- Mg₂Ir₅SiB₂ (space group P4/mbm): r2SCAN W_adh with Cu(111) (DFT, r²SCAN) 2.82 J m-2, r2SCAN wetting ratio with Cu(111) 0.898